## KBa2Ag6 in P6/mmm
r2SCAN meta-GGA results
bulk modulus: 33 GPa

## CaZnSn in P-6m2
r2SCAN meta-GGA results
bulk modulus: 46 GPa